First-principles data

monoclinic RbUO3F (space group P21/m, no. 11) by r2SCAN shifted to the HSE06 gap + SOC → long-wavelength limit of the optical refractive index n_∞ 1.87, high-frequency dielectric constant ε_∞ 3.49, refractive index at 589 nm 1.92, static electronic birefringence 0.086, Δn at 589 nm 0.054, Abbe no. 20